RPBE//rev-vdW-DF2 gives the reaction CH3C(C)CHCCH2* → CH3C(C)CH* + CH2C* on Ru(0001) an activation barrier from the adsorbed reactant of 0.67 eV. DD-PBE0 + transition-state theory with r²SCAN prefactors predicts that O-vacancy defect in low-density a-InGaZnO4 (5.24 g cm⁻³) (168-atom cell, configuration 4) (remark: a learned potential made the glass; not checked against measurements) has a log10 of the defect's diffusivity in cm²/s (at 100 °C, Fermi level at the conduction band minimum, with trapping at charge 0) of -33.1, a log10 of the defect's diffusivity in cm²/s (at 200 °C, Fermi level at the conduction band minimum, with trapping at charge 0) of -25.8, a log10 of the defect's diffusivity in cm²/s (at 300 °C, Fermi level at the conduction band minimum, with trapping at charge 0) of -21.0 and a log10 of the defect's diffusivity in cm²/s (at 400 °C, Fermi level at the conduction band minimum, with trapping at charge 0) of -17.6. HSE06-D3(BJ)//r²SCAN+rVV10 predicts that the etch step (*N)2(*NH)Si(OH) + HCl(g) → (*N)2(*NH)SiCl + H2O(g) (HCl replacing OH) on β-Si3N4(0001) surface with 6.0 OH groups and 6.0 NH groups per nm² (cell area 1.50 nm²) (remark: not checked against measurements; the surface is metastable, as it has a lower form) has an adsorption energy before reaction (negative if bound) of -0.36 eV, a reaction energy (from the separated reactants to the separated products) of 0.22 eV, a reaction energy (from the separated reactants to the adsorbed products, before desorption) of -0.20 eV and a desorption energy of the gaseous product of 0.42 eV. r²SCAN-D4//ωB97X-D3(BJ) gives the gas-phase dissociative ionization e⁻ + CBr2I → CBr2 + I⁺ + 2 e⁻ (remark: not checked against measurements) a thermochemical threshold energy at 0 K of 12.23 eV. r²SCAN+rVV10 gives the reaction Si2H6(g) → Si2H5* + H* (dissociative adsorption; Si2H5 goes to the Ge atom and H to the Si atom) at the two atoms of one dimer (bare Si and bare Ge) on otherwise H-saturated Si(001)(2×1) (2.36 nm² supercell) a length of the new Si-Ge bond in the product of 2.39 Å and a length of the new H-Si bond in the product of 1.49 Å. ωB97X-D3(BJ) gives gaseous ReO(NH2)⁺ (quartet, cation of: amidooxorhenium) a Re-O distance of 1.651 Å, a Re-N distance of 1.869 Å and a N-Re-O angle of 128 degrees. r²SCAN on HSE06 geometries predicts that F replacing O in monoclinic zirconia (P2_1/c, monoclinic) (charge 0, spin 1/2, on the O site with 3 Zr at a mean 2.09 Å, about C1 symmetry, nucleus: Zr with 7 O at 2.06 to 2.29 Å, 5.73 Å from the atom with the most spin) has a net spin on the atom (in its Voronoi cell) of 0.011 electrons. HSE06 on r²SCAN geometries gives an O atom (bonded to 1 In, 1 Ga and 1 Zn at 1.86 to 2.09 Å) in amorphous mixed oxide of indium, gallium and zinc in the atomic proportions 1:1:4 (defect-free, melt-quenched sample 2) (remark: such values missed their lab check; a learned potential made the glass) a quadrupole coupling C_Q of ¹⁷O of -4.06 MHz. r²SCAN+rVV10 gives a 6-atom Cu cluster on bare tetragonal W2N(001), of the β-Mo2N type (lowest form found, unreacted with the surface) (remark: this method missed its lab check; the program warned about an electronic state; the slab's magnetism may be an artefact; the surface is metastable, as it has a lower form; the flat form isn't level) a binding energy per atom against isolated adatoms (positive if bound) of 0.09 eV and an energy to detach one atom as an isolated adatom of -0.01 eV. ωB97X-D3(BJ) gives gaseous Ni(O2CH)2⁺ (doublet, cation of: bis(formato)nickel) a zero-point energy of 1.347 eV. r2SCAN meta-GGA predicts that Al_Hf in a stack of (010)-oriented m-HfO2 between (001)-oriented TiN electrodes with an O excess of 7.5 nm⁻² (site in the monoclinic-phase HfO2 film with 7 O bonds, 3.4 Å from the electrode's outermost plane at interface 1, 9.4×10¹³ cm⁻²) (remark: one site in one model; the defect moves or rebonds away from this site; includes a wider rearrangement of the stack; another form of the defect shifts it differently; only its sign was checked against measurements) has a shift of the electron barrier (positive if the effective work function rises) of 0.07 eV. HSE06-D3(BJ)//r²SCAN+rVV10 with a ωB97M-V cluster correction gives the reaction Si2H6(g) + H* → Si2H5* + H2(g) (exchange with a surface group; the molecule's Si atom gives one of its own H atoms to the leaving group, and takes the surface's) at a surface Si atom on (111)-oriented Si surface capped with H atoms (cell area 1.15 nm²) (remark: not checked against measurements) an activation barrier (from the adsorbed state) of 2.25 eV, a transition-state energy (relative to the separated reactants) of 1.95 eV, a reverse barrier (from the adsorbed products) of 2.31 eV and an overall barrier (largest rise from any state to a later one, desorption included) of 2.25 eV.